Calculations on CuGaSiSe$_4$ in I$\bar{4}$ with DFT-r2SCAN yield an n-type DOS effective mass of 0.25 m0, an effective density of states in the conduction band at room temperature of 3.1e+18 cm⁻³, an energy separation between the two lowest conduction bands of 0.76 eV, an effective hole mass of 1.2 m0, a valence band DOS mass of 3.1 m0 and an effective density of states in the valence band at room temperature of 1.3e+20 cm⁻³.
Calculations on RbYF$_4$ in Cmcm with DFT-r2SCAN yield an n-type DOS effective mass of 0.59 m0, an effective density of states in the conduction band at room temperature of 1.2e+19 cm⁻³, an energy separation between the two lowest conduction bands of 1.03 eV, an effective hole mass of 18 m0, a valence band DOS mass of 13 m0 and an effective density of states in the valence band at room temperature of 1.2e+21 cm⁻³.
With DFT-r2SCAN, we obtain for niobium dioxide in P2$_1$/c an n-type DOS effective mass of 6.1 m0, an effective density of states in the conduction band at room temperature of 3.7e+20 cm⁻³, an energy separation between the two lowest conduction bands of 0.00 eV, an effective hole mass of 3.9 m0, a valence band DOS mass of 6.1 m0 and an effective density of states in the valence band at room temperature of 3.8e+20 cm⁻³.
With r²SCAN+rVV10, we obtain for CsRbSnCl6 in P312 an n-type DOS effective mass of 1.1 m0, an effective density of states in the conduction band at room temperature of 3.1e+19 cm⁻³, an energy separation between the two lowest conduction bands of 2.90 eV, an effective hole mass of 29 m0, a valence band DOS mass of 25 m0 and an effective density of states in the valence band at room temperature of 3.1e+21 cm⁻³.
With r²SCAN+rVV10, we obtain for Pb$_2$Cl$_3$F in C2/m an n-type DOS effective mass of 0.95 m0, an effective density of states in the conduction band at room temperature of 2.3e+19 cm⁻³, an energy separation between the two lowest conduction bands of 0.56 eV, an effective hole mass of 2.6 m0, a valence band DOS mass of 4.3 m0 and an effective density of states in the valence band at room temperature of 2.2e+20 cm⁻³.
Calculations on CsDyCdTe$_3$ in Cmcm with r²SCAN+rVV10 yield an n-type DOS effective mass of 0.84 m0, an effective density of states in the conduction band at room temperature of 1.9e+19 cm⁻³, an energy separation between the two lowest conduction bands of 0.17 eV, an effective hole mass of 0.49 m0, a valence band DOS mass of 0.73 m0 and an effective density of states in the valence band at room temperature of 1.6e+19 cm⁻³.
Calculations on La$_3$NiGaS$_7$ in P6$_3$ with DFT-r2SCAN yield an n-type DOS effective mass of 6.0 m0, an effective density of states in the conduction band at room temperature of 3.7e+20 cm⁻³, an E(next same-spin CB) − E(lowest CB) of 0.01 eV, an effective hole mass of 4.1 m0, a valence band DOS mass of 9.6 m0 and an effective density of states in the valence band at room temperature of 7.4e+20 cm⁻³.
With r²SCAN+rVV10, we obtain for Cs$_2$Ti$_2$S$_9$ in R3 an n-type DOS effective mass of 4.0 m0, an effective density of states in the conduction band at room temperature of 2e+20 cm⁻³, an energy separation between the two lowest conduction bands of 0.09 eV, an effective hole mass of 1.7 m0, a valence band DOS mass of 8.2 m0 and an effective density of states in the valence band at room temperature of 5.9e+20 cm⁻³.
Calculations on CaSc2Se4 in P2/m with r²SCAN+rVV10 yield an n-type DOS effective mass of 0.79 m0, an effective density of states in the conduction band at room temperature of 1.7e+19 cm⁻³, an energy separation between the two lowest conduction bands of 0.95 eV, an effective hole mass of 0.51 m0, a valence band DOS mass of 0.62 m0 and an effective density of states in the valence band at room temperature of 1.2e+19 cm⁻³.
With DFT-r2SCAN, we obtain for AgIrS$_2$ in P6$_3$/mmc an n-type DOS effective mass of 1.2 m0, an effective density of states in the conduction band at room temperature of 3.2e+19 cm⁻³, an energy separation between the two lowest conduction bands of 1.07 eV, an effective hole mass of 0.79 m0, a valence band DOS mass of 3.3 m0 and an effective density of states in the valence band at room temperature of 1.5e+20 cm⁻³.
With DFT-r2SCAN, we obtain for La2O2(O2) in C2/m an n-type DOS effective mass of 1.7 m0, an effective density of states in the conduction band at room temperature of 5.6e+19 cm⁻³, an energy separation between the two lowest conduction bands of 0.57 eV, an effective hole mass of 2.6 m0, a valence band DOS mass of 3.9 m0 and an effective density of states in the valence band at room temperature of 1.9e+20 cm⁻³.
Calculations on Ca3Ta2O8 in I41/a with DFT-r2SCAN yield an n-type DOS effective mass of 9.6 m0, an effective density of states in the conduction band at room temperature of 7.4e+20 cm⁻³, an energy separation between the two lowest conduction bands of 0.00 eV, an effective hole mass of 14 m0, a valence band DOS mass of 11 m0 and an effective density of states in the valence band at room temperature of 9.1e+20 cm⁻³.
With r²SCAN+rVV10, we obtain for C$_7$H$_8$N$_2$OS$_2$ in P$\bar{1}$ an n-type DOS effective mass of 1.9 m0, an effective density of states in the conduction band at room temperature of 6.5e+19 cm⁻³, an energy separation between the two lowest conduction bands of 0.24 eV, an effective hole mass of 4.0 m0, a valence band DOS mass of 5.7 m0 and an effective density of states in the valence band at room temperature of 3.4e+20 cm⁻³.
With r²SCAN+rVV10, we obtain for BaBiCuTe3 in P21/m an n-type DOS effective mass of 0.45 m0, an effective density of states in the conduction band at room temperature of 7.6e+18 cm⁻³, an energy separation between the two lowest conduction bands of 0.20 eV, an effective hole mass of 0.92 m0, a valence band DOS mass of 3.3 m0 and an effective density of states in the valence band at room temperature of 1.5e+20 cm⁻³.
With r²SCAN+rVV10, we obtain for C$_{12}$H$_{24}$Cl$_2$CuN$_4$O$_{18}$Sr$_2$ in P$\bar{1}$ an n-type DOS effective mass of 14 m0, an effective density of states in the conduction band at room temperature of 1.4e+21 cm⁻³, an E(next same-spin CB) − E(lowest CB) of 0.59 eV, an absolute energy difference between the majority- and minority-spin conduction band edges of 0.57 eV, a valence band DOS mass of 11 m0 and an effective density of states in the valence band at room temperature of 8.7e+20 cm⁻³.
Calculations on Na$_3$LaBi$_2$S$_6$ in C2/m with DFT-r2SCAN yield an n-type DOS effective mass of 1.9 m0, an effective density of states in the conduction band at room temperature of 6.5e+19 cm⁻³, an energy separation between the two lowest conduction bands of 0.55 eV, an effective hole mass of 0.93 m0, a valence band DOS mass of 2.1 m0 and an effective density of states in the valence band at room temperature of 7.7e+19 cm⁻³.
With DFT-r2SCAN, we obtain for Ag$_3$BiF$_7$ in Cm an n-type DOS effective mass of 16 m0, an effective density of states in the conduction band at room temperature of 1.6e+21 cm⁻³, an E(next same-spin CB) − E(lowest CB) of 2.99 eV, a valence band DOS mass of 19 m0, an effective density of states in the valence band at room temperature of 2.2e+21 cm⁻³ and an energy offset ΔE to the next same-spin valence band of 0.17 eV.
With r²SCAN+U, we obtain for Cu$_2$NbV$_3$(PO$_4$)$_6$ in P1 an n-type DOS effective mass of 13 m0, an effective density of states in the conduction band at room temperature of 1.2e+21 cm⁻³, an E(next same-spin CB) − E(lowest CB) of 0.19 eV, an absolute energy difference between the majority- and minority-spin conduction band edges of 1.78 eV, an effective hole mass of 43 m0 and a valence band DOS mass of 12 m0.
With r²SCAN+U, we obtain for Sr$_2$Mn(BO$_3$)$_2$ in C2/m an n-type DOS effective mass of 0.60 m0, an effective density of states in the conduction band at room temperature of 1.2e+19 cm⁻³, an E(next same-spin CB) − E(lowest CB) of 0.52 eV, a valence band DOS mass of 27 m0, an effective density of states in the valence band at room temperature of 3.5e+21 cm⁻³ and an energy offset ΔE to the next same-spin valence band of 0.47 eV.
With r²SCAN+rVV10, we obtain for RbTlPuCl$_6$ in P$\bar{3}$1c an n-type DOS effective mass of 13 m0, an effective density of states in the conduction band at room temperature of 1.2e+21 cm⁻³, an E(next same-spin CB) − E(lowest CB) of 0.00 eV, an absolute energy difference between the majority- and minority-spin conduction band edges of 1.05 eV, an effective hole mass of 7.5 m0 and a valence band DOS mass of 6.5 m0.
With r²SCAN+U, we obtain for CoAl2TeO8 in Cmmm an n-type DOS effective mass of 3.3 m0, an effective density of states in the conduction band at room temperature of 1.5e+20 cm⁻³, an E(next same-spin CB) − E(lowest CB) of 0.52 eV, an effective hole mass of 1.6 m0, a valence band DOS mass of 1.5 m0 and an effective density of states in the valence band at room temperature of 4.8e+19 cm⁻³.
Calculations on hexagonal indium manganite in P6$_3$cm with r²SCAN+U yield an n-type DOS effective mass of 0.63 m0, an effective density of states in the conduction band at room temperature of 1.2e+19 cm⁻³, an E(next same-spin CB) − E(lowest CB) of 0.00 eV, an absolute energy difference between the majority- and minority-spin conduction band edges of 0.61 eV, an effective hole mass of 7.8 m0 and a valence band DOS mass of 8.4 m0.
Calculations on LaPuH$_2$I$_4$ in P$\bar{6}$m2 with r²SCAN+rVV10 yield an n-type DOS effective mass of 6.6 m0, an effective density of states in the conduction band at room temperature of 4.2e+20 cm⁻³, an E(next same-spin CB) − E(lowest CB) of 0.13 eV, an absolute energy difference between the majority- and minority-spin conduction band edges of 1.49 eV, an effective hole mass of 37 m0 and a valence band DOS mass of 10 m0.
With r²SCAN+rVV10, we obtain for Rb2LiPuBr6 in P21/c an n-type DOS effective mass of 13 m0, an effective density of states in the conduction band at room temperature of 1.2e+21 cm⁻³, an E(next same-spin CB) − E(lowest CB) of 0.00 eV, an absolute energy difference between the majority- and minority-spin conduction band edges of 1.69 eV, a valence band DOS mass of 24 m0 and an effective density of states in the valence band at room temperature of 2.9e+21 cm⁻³.